crystal; symmetry; case; functional; atomic volume [A^3/atom]
SnTiO2Se; Pmm2; at 15 GPa; PBEsol; 14.1